Calculated properties

We ran r²SCAN on polar orthorhombic (Pca21) Hf0.5Zr0.5O2 ((001) film at -1% biaxial strain, one quasi-random Hf16Zr16O64 cell, single domain, axis 1 the long one and 3 along the polarization as counted from fluorite) (remark: not checked against measurements) and found that its piezoelectric modulus e33 is -1.04 C/m², its piezoelectric modulus e31 is -1.38 C/m², its piezoelectric modulus e32 is -1.62 C/m², its piezoelectric modulus e15 is -0.17 C/m² and its piezoelectric modulus e24 is 0.75 C/m².